Relaxed structures from a DFT study of W on Si's site at the Si core of the basal 30° Shockley partial in SiC (P63mc)

They can include metastable forms and reference structures, such as a clean host or a free molecule. Learned potentials proposed many of the starting structures, and made any amorphous part.

The defect in the perfect supercell (C448Si447W, charge +2), relaxed in r2SCAN:
896
Lattice="18.6574 -20.1532 -1.5388 18.6574 20.1532 1.5388 0 0 12.3107" pbc="T T T"
Si 17.74 -17.613 0.045
C 17.768 -15.739 0.001
Si 15.982 -15.108 0.001
Si 21.33 -15.108 0.007
C 15.992 -13.228 0
C 21.323 -13.228 0
Si 14.212 -12.592 0.001
Si 19.547 -12.592 0.001
Si 24.879 -12.593 0.001
C 14.216 -10.702 0
C 19.545 -10.702 0
C 24.876 -10.701 0.001
Si 10.662 -10.077 0
Si 15.992 -10.075 0.001
Si 21.323 -10.075 0
Si 26.653 -10.077 0.001
C 10.663 -8.189 0
C 15.992 -8.189 0
C 21.322 -8.189 0
C 26.652 -8.189 0
Si 7.111 -7.561 0
Si 12.44 -7.557 0
Si 17.769 -7.556 0
Si 23.098 -7.557 0.001
Si 28.428 -7.56 0
C 7.11 -5.664 0
C 12.439 -5.663 0
C 17.769 -5.663 0
C 23.098 -5.663 0.001
C 28.429 -5.664 0
Si 5.338 -5.046 -0.001
Si 10.664 -5.04 0
Si 15.993 -5.038 0.001
Si 21.321 -5.038 0.001
Si 26.65 -5.041 0.001
Si 31.977 -5.046 0
C 5.336 -3.153 0
C 10.663 -3.151 0
C 15.992 -3.15 0
C 21.321 -3.15 0
C 26.651 -3.152 0.001
C 31.981 -3.152 0
Si 3.569 -2.53 -0.001
Si 8.891 -2.52 0
Si 14.217 -2.519 0.001
Si 19.544 -2.519 0.001
Si 24.872 -2.52 0
Si 30.197 -2.523 0
C 3.564 -0.628 0
C 8.888 -0.625 0
C 14.216 -0.624 0
C 19.545 -0.624 0.001
C 24.874 -0.625 0
C 30.201 -0.626 0
C 35.45 -0.649 0
Si 5.358 0.001 0
Si 10.668 0 0
Si 15.993 -0.001 0
Si 21.321 -0.001 0
Si 26.647 -0.001 0
Si 31.965 0.002 0
C 18.658 -18.264 1.546
Si 20.443 -17.625 1.548
C 15.101 -15.738 1.54
C 20.435 -15.74 1.54
Si 18.661 -15.107 1.546
C 13.326 -13.227 1.539
C 18.657 -13.227 1.539
C 23.988 -13.227 1.54
Si 16.879 -12.591 1.54
Si 22.214 -12.592 1.54
C 11.55 -10.701 1.539
C 16.881 -10.702 1.539
C 22.21 -10.702 1.539
Si 13.326 -10.075 1.539
Si 18.657 -10.074 1.539
Si 23.988 -10.075 1.54
C 7.998 -8.189 1.539
C 13.327 -8.189 1.539
C 18.657 -8.189 1.539
C 23.987 -8.189 1.54
C 29.317 -8.19 1.539
Si 9.776 -7.559 1.539
Si 15.104 -7.556 1.539
Si 20.434 -7.556 1.539
Si 25.763 -7.558 1.539
C 9.775 -5.663 1.539
C 15.104 -5.663 1.539
C 20.434 -5.663 1.539
C 25.763 -5.664 1.54
C 31.094 -5.665 1.539
Si 8.001 -5.042 1.539
Si 13.328 -5.039 1.539
Si 18.657 -5.038 1.539
Si 23.985 -5.039 1.539
Si 29.314 -5.042 1.539
C 7.999 -3.151 1.539
C 13.328 -3.151 1.539
C 18.657 -3.15 1.539
C 23.986 -3.151 1.539
C 29.316 -3.152 1.539
Si 6.229 -2.523 1.54
Si 11.554 -2.519 1.539
Si 16.881 -2.519 1.539
Si 22.208 -2.519 1.539
Si 27.535 -2.521 1.539
Si 32.856 -2.528 1.541
C 6.226 -0.626 1.541
C 11.552 -0.625 1.539
C 16.881 -0.624 1.539
C 22.21 -0.625 1.539
C 27.538 -0.626 1.539
C 32.855 -0.628 1.543
Si 8.009 0 1.54
Si 13.33 -0.001 1.539
Si 18.657 -0.001 1.539
Si 23.984 -0.001 1.539
Si 29.308 -0.001 1.54
C 2.674 1.889 1.543
C 8 1.888 1.54
C 13.328 1.888 1.539
C 18.657 1.888 1.539
C 23.986 1.888 1.539
C 29.315 1.887 1.539
C 34.641 1.889 1.543
Si 4.465 2.529 1.543
Si 9.78 2.52 1.54
Si 15.106 2.519 1.539
Si 20.433 2.519 1.539
Si 25.761 2.519 1.539
Si 31.085 2.522 1.541
C 4.445 4.415 1.54
C 9.774 4.414 1.539
C 15.104 4.414 1.539
C 20.434 4.414 1.539
C 25.764 4.413 1.539
C 31.094 4.413 1.539
Si 8.001 5.04 1.54
Si 13.328 5.037 1.539
Si 18.657 5.036 1.539
Si 23.986 5.037 1.539
Si 29.313 5.039 1.539
C 7.996 6.926 1.539
C 13.326 6.926 1.539
C 18.657 6.926 1.539
C 23.988 6.926 1.539
C 29.319 6.926 1.539
Si 11.55 7.557 1.539
Si 16.88 7.554 1.539
Si 22.211 7.555 1.539
Si 27.54 7.557 1.539
C 11.549 9.452 1.539
C 16.88 9.452 1.539
C 22.212 9.452 1.538
C 27.543 9.452 1.539
Si 13.325 10.072 1.539
Si 18.657 10.069 1.539
Si 23.99 10.072 1.538
C 13.325 11.963 1.539
C 18.658 11.964 1.538
C 23.99 11.963 1.538
Si 15.1 12.587 1.539
Si 20.436 12.586 1.538
C 15.102 14.488 1.538
C 20.436 14.491 1.538
Si 18.658 15.091 1.538
C 18.658 17.02 1.538
Si 16.85 17.573 1.538
W 18.657 20.098 1.539
C 0.934 -0.649 1.614
Si 2.736 0.014 1.552
Si 34.599 0.014 1.588
Si 17.76 -17.623 3.09
C 17.768 -15.737 3.079
Si 15.988 -15.108 3.08
Si 21.328 -15.11 3.081
C 15.992 -13.226 3.078
C 21.323 -13.227 3.078
Si 14.212 -12.592 3.078
Si 19.547 -12.591 3.079
Si 24.879 -12.593 3.079
C 14.215 -10.701 3.078
C 19.545 -10.702 3.078
C 24.876 -10.701 3.078
Si 10.662 -10.077 3.078
Si 15.991 -10.074 3.078
Si 21.323 -10.075 3.078
Si 26.653 -10.077 3.078
C 10.662 -8.189 3.078
C 15.992 -8.189 3.078
C 21.322 -8.189 3.078
C 26.652 -8.189 3.078
Si 7.111 -7.561 3.078
Si 12.44 -7.557 3.078
Si 17.769 -7.556 3.078
Si 23.099 -7.557 3.078
Si 28.428 -7.56 3.078
C 7.11 -5.664 3.077
C 12.439 -5.663 3.078
C 17.769 -5.663 3.078
C 23.098 -5.663 3.078
C 28.429 -5.664 3.078
Si 5.338 -5.045 3.079
Si 10.664 -5.04 3.078
Si 15.993 -5.038 3.078
Si 21.321 -5.038 3.078
Si 26.65 -5.041 3.078
Si 31.977 -5.046 3.078
C 5.336 -3.153 3.078
C 10.663 -3.151 3.078
C 15.992 -3.15 3.078
C 21.321 -3.15 3.078
C 26.651 -3.152 3.078
C 31.98 -3.153 3.079
Si 3.569 -2.528 3.085
Si 8.891 -2.52 3.078
Si 14.217 -2.519 3.078
Si 19.544 -2.519 3.078
Si 24.872 -2.52 3.078
Si 30.198 -2.523 3.079
C 3.568 -0.628 3.087
C 8.888 -0.625 3.078
C 14.216 -0.624 3.078
C 19.545 -0.624 3.078
C 24.874 -0.625 3.078
C 30.2 -0.627 3.079
C 35.534 -0.629 3.083
Si 5.354 0.002 3.083
Si 10.668 -0.001 3.078
Si 15.994 -0.001 3.078
Si 21.321 -0.001 3.078
Si 26.647 -0.001 3.078
Si 31.964 0.001 3.088
Si 37.294 0.014 3.138
C 5.336 1.888 3.08
C 10.664 1.888 3.078
C 15.992 1.888 3.078
C 21.322 1.888 3.078
C 26.651 1.887 3.078
C 31.978 1.887 3.079
Si 7.119 2.522 3.079
Si 12.442 2.519 3.078
Si 17.769 2.519 3.078
Si 23.097 2.519 3.078
Si 28.423 2.52 3.078
Si 33.743 2.529 3.09
C 7.11 4.414 3.078
C 12.439 4.414 3.078
C 17.769 4.414 3.078
C 23.099 4.414 3.078
C 28.429 4.413 3.078
Si 5.338 5.043 3.081
Si 10.664 5.038 3.078
Si 15.993 5.036 3.078
Si 21.322 5.036 3.078
Si 26.65 5.037 3.078
Si 31.976 5.043 3.079
C 10.661 6.926 3.078
C 15.992 6.926 3.078
C 21.323 6.926 3.078
C 26.653 6.926 3.078
Si 8.886 7.558 3.078
Si 14.215 7.555 3.078
Si 19.546 7.554 3.078
Si 24.876 7.556 3.077
Si 30.204 7.559 3.078
C 8.883 9.452 3.078
C 14.214 9.452 3.078
C 19.546 9.452 3.078
C 24.877 9.451 3.077
Si 10.66 10.074 3.078
Si 15.991 10.07 3.078
Si 21.324 10.071 3.078
Si 26.654 10.074 3.077
C 15.991 11.964 3.078
C 21.324 11.964 3.077
Si 12.435 12.591 3.078
Si 17.768 12.585 3.078
Si 23.104 12.588 3.077
C 17.768 14.491 3.078
C 23.104 14.488 3.077
Si 15.985 15.096 3.08
Si 21.331 15.096 3.08
C 15.985 16.998 3.083
C 21.333 16.998 3.079
Si 19.563 17.573 3.101
Si 18.651 -20.15 4.616
C 18.658 -18.265 4.617
Si 20.438 -17.628 4.617
C 15.102 -15.739 4.617
C 20.434 -15.739 4.617
Si 18.659 -15.107 4.617
C 13.326 -13.227 4.617
C 18.657 -13.226 4.617
C 23.988 -13.227 4.617
Si 16.879 -12.591 4.617
Si 22.214 -12.592 4.617
C 11.55 -10.701 4.617
C 16.88 -10.701 4.617
C 22.21 -10.701 4.617
Si 13.326 -10.075 4.617
Si 18.657 -10.074 4.617
Si 23.988 -10.075 4.617
C 7.998 -8.19 4.616
C 13.327 -8.189 4.617
C 18.657 -8.189 4.617
C 23.987 -8.189 4.617
C 29.317 -8.19 4.617
Si 9.775 -7.559 4.617
Si 15.104 -7.556 4.617
Si 20.434 -7.556 4.617
Si 25.763 -7.558 4.617
C 9.775 -5.664 4.617
C 15.104 -5.663 4.617
C 20.434 -5.663 4.617
C 25.763 -5.664 4.617
C 31.094 -5.665 4.617
Si 8.001 -5.042 4.617
Si 13.328 -5.039 4.617
Si 18.657 -5.038 4.617
Si 23.985 -5.039 4.617
Si 29.314 -5.042 4.617
C 8 -3.152 4.616
C 13.328 -3.151 4.617
C 18.657 -3.15 4.617
C 23.986 -3.151 4.617
C 29.316 -3.152 4.617
Si 6.229 -2.523 4.618
Si 11.554 -2.519 4.617
Si 16.881 -2.519 4.617
Si 22.208 -2.519 4.617
Si 27.535 -2.521 4.617
Si 32.864 -2.524 4.618
C 0.895 -0.629 4.627
C 6.226 -0.626 4.619
C 11.552 -0.625 4.617
C 16.881 -0.624 4.617
C 22.209 -0.625 4.617
C 27.538 -0.626 4.617
C 32.867 -0.626 4.618
Si 2.677 0.003 4.623
Si 8.007 0 4.618
Si 13.331 -0.001 4.617
Si 18.657 -0.001 4.617
Si 23.984 -0.001 4.617
Si 29.308 -0.001 4.618
Si 34.633 0.002 4.629
C 2.668 1.887 4.618
C 8 1.888 4.618
C 13.328 1.888 4.617
C 18.657 1.888 4.617
C 23.986 1.888 4.617
C 29.315 1.887 4.617
C 34.646 1.888 4.618
Si 4.452 2.523 4.619
Si 9.78 2.52 4.617
Si 15.106 2.519 4.617
Si 20.433 2.518 4.617
Si 25.76 2.519 4.617
Si 31.084 2.522 4.619
C 4.444 4.414 4.617
C 9.774 4.414 4.617
C 15.104 4.414 4.617
C 20.434 4.414 4.617
C 25.764 4.413 4.617
C 31.094 4.414 4.617
Si 8.001 5.04 4.618
Si 13.328 5.037 4.617
Si 18.657 5.036 4.617
Si 23.986 5.037 4.616
Si 29.313 5.039 4.617
C 7.996 6.926 4.617
C 13.326 6.926 4.617
C 18.657 6.926 4.616
C 23.988 6.926 4.616
C 29.319 6.926 4.617
Si 11.55 7.557 4.617
Si 16.88 7.554 4.617
Si 22.211 7.555 4.616
Si 27.54 7.557 4.617
C 11.549 9.451 4.617
C 16.88 9.452 4.617
C 22.212 9.452 4.616
C 27.543 9.451 4.616
Si 13.325 10.072 4.617
Si 18.657 10.07 4.617
Si 23.99 10.072 4.616
C 13.325 11.963 4.617
C 18.657 11.964 4.616
C 23.99 11.963 4.616
Si 15.1 12.588 4.617
Si 20.436 12.587 4.617
C 15.101 14.488 4.618
C 20.436 14.488 4.617
Si 18.658 15.095 4.621
C 18.655 16.998 4.623
Si 16.874 17.622 4.623
Si 17.76 -17.623 6.143
C 17.768 -15.738 6.155
Si 15.988 -15.108 6.154
Si 21.328 -15.11 6.153
C 15.992 -13.226 6.156
C 21.323 -13.227 6.156
Si 14.212 -12.592 6.155
Si 19.547 -12.591 6.155
Si 24.879 -12.593 6.156
C 14.215 -10.701 6.156
C 19.545 -10.702 6.156
C 24.876 -10.701 6.156
Si 10.662 -10.077 6.155
Si 15.991 -10.074 6.156
Si 21.323 -10.075 6.156
Si 26.653 -10.077 6.156
C 10.663 -8.189 6.155
C 15.992 -8.189 6.156
C 21.322 -8.189 6.156
C 26.652 -8.189 6.156
Si 7.111 -7.561 6.155
Si 12.44 -7.557 6.156
Si 17.769 -7.556 6.156
Si 23.098 -7.557 6.156
Si 28.427 -7.56 6.155
C 7.11 -5.664 6.155
C 12.439 -5.663 6.156
C 17.769 -5.663 6.156
C 23.098 -5.663 6.156
C 28.428 -5.664 6.156
Si 5.336 -5.044 6.155
Si 10.664 -5.04 6.155
Si 15.993 -5.038 6.156
Si 21.321 -5.038 6.156
Si 26.65 -5.041 6.156
Si 31.979 -5.045 6.155
C 5.335 -3.152 6.155
C 10.664 -3.151 6.155
C 15.992 -3.15 6.156
C 21.321 -3.15 6.156
C 26.651 -3.152 6.156
C 31.982 -3.153 6.155
Si 3.564 -2.524 6.155
Si 8.891 -2.521 6.155
Si 14.217 -2.519 6.156
Si 19.544 -2.519 6.156
Si 24.872 -2.52 6.156
Si 30.2 -2.522 6.155
C 3.559 -0.627 6.155
C 8.889 -0.625 6.156
C 14.216 -0.624 6.156
C 19.545 -0.624 6.156
C 24.873 -0.625 6.156
C 30.202 -0.626 6.155
C 35.537 -0.627 6.155
Si 5.342 0 6.156
Si 10.668 -0.001 6.156
Si 15.994 -0.001 6.156
Si 21.321 -0.001 6.156
Si 26.647 -0.001 6.156
Si 31.971 0 6.156
C 5.334 1.887 6.156
C 10.664 1.888 6.156
C 15.992 1.888 6.156
C 21.322 1.888 6.156
C 26.651 1.887 6.155
C 31.98 1.887 6.156
Si 7.116 2.521 6.156
Si 12.442 2.519 6.156
Si 17.769 2.519 6.156
Si 23.097 2.519 6.155
Si 28.423 2.52 6.155
Si 33.749 2.525 6.155
C 7.109 4.414 6.156
C 12.439 4.414 6.156
C 17.769 4.414 6.155
C 23.099 4.414 6.155
C 28.429 4.413 6.155
Si 5.337 5.041 6.156
Si 10.664 5.038 6.156
Si 15.993 5.036 6.155
Si 21.322 5.036 6.155
Si 26.65 5.038 6.155
Si 31.978 5.042 6.156
C 10.661 6.926 6.156
C 15.992 6.926 6.155
C 21.323 6.926 6.155
C 26.653 6.926 6.155
Si 8.886 7.558 6.156
Si 14.215 7.555 6.156
Si 19.546 7.554 6.155
Si 24.876 7.556 6.155
Si 30.205 7.559 6.156
C 8.883 9.452 6.156
C 14.214 9.451 6.155
C 19.546 9.452 6.155
C 24.877 9.451 6.155
Si 10.66 10.074 6.155
Si 15.991 10.07 6.155
Si 21.324 10.071 6.155
Si 26.654 10.074 6.155
C 15.991 11.963 6.155
C 21.324 11.963 6.155
Si 12.435 12.591 6.156
Si 17.767 12.587 6.156
Si 23.103 12.59 6.155
C 17.767 14.488 6.156
C 23.102 14.489 6.155
Si 15.988 15.105 6.157
Si 21.328 15.105 6.157
C 15.99 17 6.156
C 21.326 17.002 6.155
Si 19.552 17.624 6.163
C 18.658 -18.265 7.688
Si 20.442 -17.625 7.685
C 15.101 -15.738 7.693
C 20.435 -15.74 7.694
Si 18.661 -15.107 7.688
C 13.326 -13.227 7.694
C 18.657 -13.228 7.695
C 23.988 -13.227 7.695
Si 16.879 -12.591 7.694
Si 22.214 -12.592 7.693
C 11.55 -10.701 7.694
C 16.881 -10.702 7.695
C 22.21 -10.702 7.695
Si 13.326 -10.075 7.694
Si 18.657 -10.074 7.694
Si 23.988 -10.075 7.695
C 7.998 -8.19 7.694
C 13.327 -8.189 7.695
C 18.657 -8.189 7.695
C 23.987 -8.189 7.695
C 29.317 -8.19 7.694
Si 9.775 -7.559 7.694
Si 15.104 -7.556 7.695
Si 20.434 -7.556 7.695
Si 25.763 -7.558 7.695
C 9.775 -5.664 7.694
C 15.104 -5.663 7.695
C 20.434 -5.663 7.695
C 25.763 -5.664 7.695
C 31.094 -5.665 7.693
Si 8.001 -5.042 7.694
Si 13.328 -5.039 7.695
Si 18.657 -5.038 7.695
Si 23.985 -5.039 7.695
Si 29.314 -5.042 7.694
C 8 -3.152 7.694
C 13.328 -3.151 7.695
C 18.657 -3.15 7.695
C 23.986 -3.151 7.695
C 29.316 -3.152 7.694
Si 6.229 -2.523 7.692
Si 11.554 -2.519 7.694
Si 16.881 -2.519 7.695
Si 22.208 -2.519 7.695
Si 27.535 -2.521 7.694
Si 32.864 -2.524 7.692
C 0.894 -0.629 7.683
C 6.226 -0.626 7.692
C 11.552 -0.625 7.694
C 16.881 -0.624 7.695
C 22.209 -0.625 7.695
C 27.538 -0.626 7.694
C 32.867 -0.626 7.693
Si 2.677 0.003 7.687
Si 8.007 0 7.693
Si 13.331 -0.001 7.694
Si 18.657 -0.001 7.695
Si 23.984 -0.001 7.694
Si 29.308 -0.001 7.692
Si 34.633 0.001 7.681
C 2.668 1.887 7.694
C 8 1.888 7.694
C 13.328 1.888 7.694
C 18.657 1.888 7.694
C 23.986 1.888 7.694
C 29.315 1.887 7.694
C 34.646 1.888 7.693
Si 4.452 2.523 7.693
Si 9.78 2.52 7.694
Si 15.106 2.519 7.694
Si 20.433 2.518 7.694
Si 25.76 2.519 7.694
Si 31.084 2.522 7.692
C 4.444 4.414 7.695
C 9.774 4.414 7.694
C 15.104 4.414 7.694
C 20.434 4.414 7.694
C 25.764 4.413 7.694
C 31.094 4.414 7.694
Si 8.001 5.04 7.694
Si 13.328 5.037 7.694
Si 18.657 5.036 7.694
Si 23.986 5.037 7.694
Si 29.313 5.039 7.694
C 7.996 6.926 7.694
C 13.326 6.926 7.694
C 18.657 6.926 7.694
C 23.988 6.926 7.694
C 29.319 6.926 7.694
Si 11.55 7.557 7.694
Si 16.88 7.554 7.694
Si 22.211 7.555 7.694
Si 27.54 7.557 7.694
C 11.549 9.451 7.694
C 16.88 9.451 7.694
C 22.212 9.451 7.694
C 27.543 9.451 7.694
Si 13.325 10.072 7.694
Si 18.657 10.07 7.694
Si 23.989 10.072 7.694
C 13.325 11.963 7.694
C 18.658 11.963 7.694
C 23.99 11.963 7.694
Si 15.1 12.589 7.694
Si 20.436 12.589 7.694
C 15.102 14.488 7.694
C 20.435 14.489 7.694
Si 18.659 15.104 7.694
C 18.657 17 7.693
Si 16.878 17.627 7.694
Si 17.741 -17.614 9.188
C 17.768 -15.74 9.233
Si 15.982 -15.108 9.233
Si 21.33 -15.108 9.227
C 15.992 -13.228 9.233
C 21.323 -13.228 9.234
Si 14.212 -12.593 9.233
Si 19.547 -12.592 9.233
Si 24.879 -12.593 9.233
C 14.216 -10.702 9.233
C 19.545 -10.703 9.234
C 24.876 -10.701 9.234
Si 10.662 -10.077 9.233
Si 15.992 -10.075 9.233
Si 21.323 -10.075 9.233
Si 26.653 -10.077 9.233
C 10.663 -8.189 9.233
C 15.992 -8.189 9.233
C 21.322 -8.189 9.234
C 26.652 -8.189 9.233
Si 7.111 -7.561 9.232
Si 12.44 -7.557 9.233
Si 17.769 -7.556 9.233
Si 23.098 -7.557 9.234
Si 28.428 -7.56 9.233
C 7.11 -5.664 9.233
C 12.439 -5.663 9.233
C 17.769 -5.663 9.233
C 23.098 -5.663 9.234
C 28.429 -5.664 9.233
Si 5.338 -5.045 9.231
Si 10.664 -5.04 9.233
Si 15.993 -5.038 9.234
Si 21.321 -5.038 9.233
Si 26.65 -5.041 9.234
Si 31.977 -5.046 9.231
C 5.336 -3.153 9.232
C 10.663 -3.151 9.233
C 15.992 -3.15 9.234
C 21.321 -3.15 9.234
C 26.651 -3.152 9.233
C 31.98 -3.153 9.231
Si 3.569 -2.528 9.225
Si 8.891 -2.52 9.232
Si 14.217 -2.519 9.234
Si 19.544 -2.519 9.234
Si 24.872 -2.52 9.233
Si 30.198 -2.523 9.232
C 3.568 -0.628 9.222
C 8.888 -0.625 9.233
C 14.216 -0.624 9.233
C 19.545 -0.624 9.233
C 24.874 -0.625 9.233
C 30.2 -0.627 9.232
C 35.534 -0.629 9.228
Si 5.354 0.002 9.228
Si 10.668 -0.001 9.233
Si 15.994 -0.001 9.233
Si 21.321 -0.001 9.233
Si 26.647 -0.001 9.233
Si 31.964 0.001 9.223
Si 37.294 0.014 9.173
C 5.336 1.888 9.232
C 10.664 1.888 9.233
C 15.992 1.888 9.233
C 21.322 1.888 9.233
C 26.651 1.887 9.233
C 31.978 1.887 9.232
Si 7.119 2.522 9.232
Si 12.442 2.519 9.233
Si 17.769 2.519 9.233
Si 23.097 2.519 9.233
Si 28.423 2.52 9.233
Si 33.743 2.529 9.221
C 7.109 4.414 9.233
C 12.439 4.414 9.233
C 17.769 4.414 9.233
C 23.099 4.414 9.233
C 28.429 4.413 9.233
Si 5.338 5.043 9.231
Si 10.664 5.038 9.233
Si 15.993 5.036 9.233
Si 21.322 5.036 9.233
Si 26.65 5.038 9.233
Si 31.976 5.043 9.232
C 10.661 6.926 9.233
C 15.992 6.926 9.233
C 21.323 6.926 9.233
C 26.653 6.926 9.233
Si 8.886 7.558 9.233
Si 14.215 7.555 9.233
Si 19.546 7.554 9.233
Si 24.876 7.556 9.233
Si 30.204 7.559 9.233
C 8.883 9.452 9.233
C 14.214 9.451 9.233
C 19.546 9.452 9.233
C 24.877 9.451 9.232
Si 10.66 10.074 9.233
Si 15.991 10.07 9.233
Si 21.324 10.071 9.232
Si 26.654 10.074 9.233
C 15.991 11.963 9.232
C 21.324 11.963 9.232
Si 12.435 12.591 9.233
Si 17.767 12.586 9.232
Si 23.103 12.59 9.232
C 17.767 14.487 9.231
C 23.102 14.489 9.232
Si 15.988 15.105 9.231
Si 21.328 15.105 9.231
C 15.99 17 9.231
C 21.326 17.001 9.232
Si 19.552 17.624 9.224
C 0.934 -0.649 10.697
Si 34.6 0.014 10.722
C 18.657 -18.247 10.772
Si 20.49 -17.614 10.772
C 15.102 -15.74 10.772
C 20.436 -15.74 10.772
Si 18.658 -15.108 10.772
C 13.327 -13.227 10.772
C 18.657 -13.23 10.772
C 23.989 -13.226 10.772
Si 16.879 -12.592 10.772
Si 22.214 -12.592 10.772
C 11.551 -10.702 10.772
C 16.881 -10.702 10.772
C 22.211 -10.702 10.772
Si 13.326 -10.076 10.772
Si 18.657 -10.074 10.772
Si 23.988 -10.075 10.773
C 7.998 -8.19 10.772
C 13.327 -8.189 10.772
C 18.657 -8.189 10.772
C 23.987 -8.189 10.773
C 29.317 -8.19 10.772
Si 9.775 -7.559 10.772
Si 15.104 -7.556 10.772
Si 20.434 -7.556 10.772
Si 25.763 -7.558 10.772
C 9.774 -5.663 10.772
C 15.104 -5.663 10.772
C 20.433 -5.663 10.772
C 25.763 -5.664 10.773
C 31.094 -5.665 10.771
Si 8.001 -5.042 10.771
Si 13.328 -5.039 10.772
Si 18.657 -5.038 10.772
Si 23.985 -5.039 10.772
Si 29.314 -5.042 10.772
C 7.999 -3.151 10.772
C 13.328 -3.151 10.772
C 18.657 -3.15 10.772
C 23.986 -3.151 10.772
C 29.316 -3.152 10.772
Si 6.229 -2.523 10.77
Si 11.554 -2.519 10.772
Si 16.881 -2.519 10.772
Si 22.208 -2.519 10.772
Si 27.535 -2.521 10.772
Si 32.856 -2.528 10.768
C 6.225 -0.626 10.77
C 11.552 -0.625 10.772
C 16.88 -0.624 10.772
C 22.209 -0.625 10.772
C 27.538 -0.626 10.772
C 32.855 -0.628 10.768
Si 2.736 0.014 10.757
Si 8.009 0 10.772
Si 13.33 -0.001 10.772
Si 18.657 -0.001 10.772
Si 23.984 -0.001 10.772
Si 29.308 -0.001 10.771
C 2.674 1.889 10.768
C 8 1.888 10.772
C 13.328 1.888 10.772
C 18.657 1.888 10.772
C 23.986 1.888 10.772
C 29.315 1.887 10.772
C 34.641 1.888 10.768
Si 4.465 2.528 10.769
Si 9.78 2.52 10.772
Si 15.106 2.519 10.772
Si 20.433 2.519 10.772
Si 25.761 2.519 10.772
Si 31.085 2.522 10.771
C 4.445 4.415 10.772
C 9.774 4.414 10.772
C 15.104 4.414 10.772
C 20.434 4.414 10.772
C 25.764 4.413 10.772
C 31.094 4.413 10.772
Si 8.001 5.04 10.772
Si 13.328 5.037 10.772
Si 18.657 5.036 10.772
Si 23.986 5.037 10.772
Si 29.313 5.039 10.772
C 7.996 6.926 10.772
C 13.326 6.926 10.772
C 18.657 6.926 10.772
C 23.988 6.926 10.771
C 29.319 6.926 10.772
Si 11.55 7.557 10.772
Si 16.88 7.554 10.772
Si 22.211 7.555 10.771
Si 27.54 7.557 10.772
C 11.549 9.451 10.772
C 16.88 9.451 10.772
C 22.212 9.452 10.771
C 27.543 9.451 10.772
Si 13.325 10.072 10.772
Si 18.657 10.07 10.771
Si 23.99 10.072 10.771
C 13.325 11.963 10.772
C 18.657 11.964 10.771
C 23.99 11.963 10.771
Si 15.1 12.588 10.771
Si 20.436 12.587 10.77
C 15.101 14.488 10.77
C 20.435 14.488 10.77
Si 18.658 15.095 10.766
C 18.655 16.997 10.764
Si 16.874 17.622 10.764
C 5.336 1.888 12.311
C 10.664 1.888 12.311
C 15.992 1.888 12.311
C 21.322 1.888 12.311
C 26.651 1.887 12.311
C 31.98 1.887 12.311
Si 7.121 2.523 12.311
Si 12.442 2.519 12.311
Si 17.769 2.519 12.311
Si 23.097 2.519 12.311
Si 28.423 2.52 12.311
Si 33.744 2.527 12.311
C 7.109 4.414 12.311
C 12.439 4.414 12.311
C 17.769 4.414 12.311
C 23.099 4.414 12.311
C 28.429 4.413 12.311
Si 5.338 5.044 12.311
Si 10.664 5.038 12.311
Si 15.993 5.036 12.311
Si 21.322 5.036 12.311
Si 26.65 5.037 12.311
Si 31.975 5.042 12.311
C 10.661 6.926 12.311
C 15.992 6.926 12.311
C 21.323 6.926 12.31
C 26.653 6.926 12.311
Si 8.886 7.558 12.311
Si 14.215 7.555 12.311
Si 19.546 7.554 12.311
Si 24.876 7.556 12.31
Si 30.204 7.559 12.311
C 8.883 9.452 12.311
C 14.214 9.452 12.311
C 19.546 9.452 12.31
C 24.877 9.451 12.31
Si 10.66 10.074 12.311
Si 15.991 10.07 12.31
Si 21.324 10.07 12.31
Si 26.654 10.074 12.31
C 15.991 11.964 12.31
C 21.324 11.964 12.31
Si 12.435 12.591 12.31
Si 17.768 12.585 12.31
Si 23.104 12.588 12.31
C 17.768 14.49 12.309
C 23.104 14.488 12.31
Si 15.985 15.096 12.307
Si 21.331 15.096 12.307
C 15.985 16.998 12.304
C 21.333 16.998 12.308
Si 19.563 17.573 12.285
